With RPBE ΔSCF on r²SCAN+rVV10 geometries, we obtain for a surface Co atom (bonded to H and 9 Co, and to C of the adsorbate; 0.1 Å above the adsorbate-free surface's top heavy atom) beside reacted Pt(MeCp)Me3 (split into C7H10Pt (on Co) and 2 × CH3 (on Co)) on pristine cobalt (0001) substrate (coverage 1.19 per nm²) (remark: its lab check passed, but had no case like this; its calibration, in a metal, may not carry over; other products may be lower; about the mean of a spin-split line) a Co 2p3/2 core-level binding energy (CLBE, Fermi-level reference, aligned to one measured peak) of 778.19 eV.

With r²SCAN ΔSCF on r²SCAN+rVV10 geometries, we obtain for a surface Co atom (bonded to 7 Si, and to Si of the adsorbate; 0.4 Å below the adsorbate-free surface's top heavy atom) beside reacted SiH3(NiPr2) (split into C6H16NSi (on Co and Si) and H (on Co and Si)) on bare CoSi2(111), ending in a Si-Co-Si trilayer (coverage 0.91 per nm²) (remark: its lab check passed, but had no case like this; its calibration, in a metal, may not carry over; other products may be lower) a Co 2p3/2 core-level binding energy (CLBE, Fermi-level reference, aligned to one measured peak) of 778.68 eV.